Calculated properties

Formula, Space group, Method, Γ-point TO mode frequency [1/cm], measured
rock-salt calcium monosulfide, Fm-3m, DFT-r2SCAN, 228, zone-centre TO phonon = 229 cm⁻¹